First-principles data

Task: estimate the DFT (PBEsol) result for CuIn2Sn2(010) surface (C2/c) (11.5 Å thin film).
Answer: surface energy 0.43 J/m2

Q: What does PBEsol+D3(BJ) give for Ga2Al3P5(100) surface (C2) (8.6 Å thin film) (remark: doubtful: it includes the strain energy of another functional's geometry)?
A: The surface energy is 1.81 J/m2.

Q: What does HSE06 hybrid DFT give for the (10-10) surface of Mn2ZnC (P63/mmc) (7.3 Å film) (remark: doubtful: it includes the strain energy of another functional's geometry)?
A: The surface energy is 1.56 J/m2.

Task: estimate the DFT (PBEsol) result for Ru5Co(10-10) surface (R32) (5.3 Å thin film) (remark: doubtful).
Answer: surface energy 3.65 J/m2